DFT results

| Compound | Symmetry | System | measured | Theory | Remark | Result |
|---|---|---|---|---|---|---|
| ZrPtGe | No. 62 | - | - | HSE06 hybrid DFT | - | N(E) within ~0.4 eV of EF 0.144 states/eV per atom |
| La3PdSn3Ge2 | No. 157 | - | - | DFT-LDA | - | N(E) within ~0.4 eV of EF 0.628 states/eV per atom |
| Sc6O5 | C2/m | - | - | DFT-LDA | - | N(E) within ~0.4 eV of EF 0.486 states/eV per atom |
| CaPd3Si2 | No. 44 | As(Si) center (site 2 of 2), on 1 of 12 sublattice sites | - | BEEF-vdW | - | N(E) within ~0.4 eV of EF 0.375 states/eV per atom |
| TaPd2 | No. 71 | - | - | DFT-LDA | - | N(E) within ~0.4 eV of EF 0.588 states/eV per atom |
| W7Mo5 | No. 12 | - | - | HSE06 hybrid DFT | - | N(E) within ~0.4 eV of EF 0.384 states/eV per atom |
| Ta2Si | No. 140 | Rh(Si) center, on 1 of 8 sublattice sites | - | GGA-PBEsol | - | N(E) within ~0.4 eV of EF 0.600 states/eV per atom |
| Ba4IrCuZn2 | No. 187 | neutral V(Cu) center, simulation box of 32 atoms | - | optPBE-vdW | - | N(E) within ~0.4 eV of EF 0.825 states/eV per atom |
| LaScGa2 | No. 123 | neutral V(La) center, simulation box of 32 atoms | - | r2SCAN meta-GGA | - | N(E) within ~0.4 eV of EF 0.595 states/eV per atom |
| Pd4GeSe8 | R-3m | neutral H interstitial, 26-atom cell | - | mTASK | - | N(E) within ~0.4 eV of EF 0.397 states/eV per atom |
| Ba3Pd4Au4 | I-42m | neutral Pd vacancy, 33-atom cell | - | HSE06 hybrid DFT | doubtful: the average over energy may be far from the value at the Fermi level itself, and can even change the other way | N(E) within ~0.4 eV of EF 0.147 states/eV per atom |
| Ni5Cu7 | P3m1 | - | - | BEEF-vdW | - | N(E) within ~0.4 eV of EF 0.888 states/eV per atom; spin polarisation in the vicinity of the Fermi level -38.05 %; highest spin moment of any atom 0.463 μB |
| V4GaSiN2 | No. 187 | In(V) center (site 1 of 2), on 1 of 16 sublattice sites | - | r²SCAN-L | - | N(E) within ~0.4 eV of EF 0.743 states/eV per atom |
| Fe2O3 | No. 167 | - | Fe2O3 (α, R-3c): ordered moment 4.9 μB (for Fe, 4.2 K) | LDA+U | - | N(E) within ~0.4 eV of EF 0.333 states/eV per atom; spin polarisation in the vicinity of the Fermi level 10.81 %; highest spin moment of any atom 4.098 μB |
| SrRhPF | No. 129 | In(Rh) center, on 1 of 8 sublattice sites | - | GGA-PBEsol | - | N(E) within ~0.4 eV of EF 0.384 states/eV per atom |
| HfPd5Al | No. 123 | neutral Al(Pd) center (11-fold site), simulation box of 56 atoms | - | HSE06 hybrid DFT | - | N(E) within ~0.4 eV of EF 0.118 states/eV per atom |